* LaAlSe2 (space group Pmn21): DFT (PBEsol) lowest zone-centre optic mode frequency (negative when imaginary) 71.09 cm^-1, mean high-frequency relative permittivity 14.22, static refractive index n(0) averaged over directions 3.771
* NbVW (space group P-3m1): HSE06 hybrid DFT lowest zone-centre optic mode frequency (negative when imaginary) 134.0 cm^-1
* ordered AlAs0.5Sb0.5 (space group R3m), -0.5% [11-20] uniaxial strain: r2SCAN meta-GGA lowest zone-centre optic mode frequency (negative when imaginary) 64.83 cm^-1, Tr(κ_L)/3 at room temperature 46.56 W/(m·K), κ_lat ⊥ c at room temperature 49.86 W/(m·K), lattice thermal conductivity κ_L along c at room temperature 39.96 W/(m·K), orientation-averaged phonon thermal conductivity at room temperature for isotopically pure material 47.65 W/(m·K)
* TiSn3SSe7 (space group P3m1): PET-OMat-S+D3(BJ) (machine-learned potential) lowest zone-centre optic mode frequency (negative when imaginary) 16.34 cm^-1
* MgTaCu2 (space group Pmmm): HSE06 hybrid DFT lowest zone-centre optic mode frequency (negative when imaginary) 136.5 cm^-1
* D022 MoNi3 (space group I4/mmm): DFT (PBEsol) lowest zone-centre optic mode frequency (negative when imaginary) 197.5 cm^-1, phonon-limited basal-plane resistivity at room temperature 13.98 micro-ohm cm, phonon-limited electrical resistivity ρ_c at room temperature 56.72 micro-ohm cm, electron-phonon coupling strength λ 0.366, mean free path of electrons at room temperature 5.248 nm
* La2ZnIn3 (space group Cm): DFT (PBEsol) lowest zone-centre optic mode frequency (negative when imaginary) 36.70 cm^-1, electron-phonon coupling strength λ 0.915, mean free path of electrons at room temperature 2.030 nm
* Ta4W (space group R-3m), fixed V4W cell: r2SCAN meta-GGA lowest zone-centre optic mode frequency (negative when imaginary) 166.9 cm^-1
* SmLa2O4Br (space group P4/mmm): DFT (PBEsol) lowest zone-centre optic mode frequency (negative when imaginary) 38.49 cm^-1
* RbSc2Cl7 (space group Cmmm), +1.5% biaxial strain in the (001) plane: DFT (PBEsol) lowest zone-centre optic mode frequency (negative when imaginary) 40.45 cm^-1, mean high-frequency relative permittivity 3.748, static refractive index n(0) averaged over directions 1.936
* CsAgSe (space group P4/nmm): DFT-LDA lowest zone-centre optic mode frequency (negative when imaginary) 12.03 cm^-1
* ordered Rb0.5K0.5O (space group C2/c): r2SCAN meta-GGA lowest zone-centre optic mode frequency (negative when imaginary) 66.83 cm^-1